DFT results

fluorinated anatase TiO2(101) slab with F densities of 5.2 nm⁻² (terminal) and 5.2 nm⁻² (bridging), surface Ti atom (bonded to 5 O, and to O of the adsorbate; 2.6 Å below the adsorbate-free surface's top heavy atom) beside reacted MoO2Cl2 (turned into Cl2FMoO2 (with F from the slab, on F and Ti)), adsorbed at a surface density of 0.86 × 10¹⁴ per cm²
functional: PBEsol ΔSCF on r2SCAN+rVV10 geometries
remark: its lab check passed, but had no case like this; other products may be lower; less sure for a transition metal in a compound
ΔEB(Ti 2p3/2) relative to the substrate line: 0.11 eV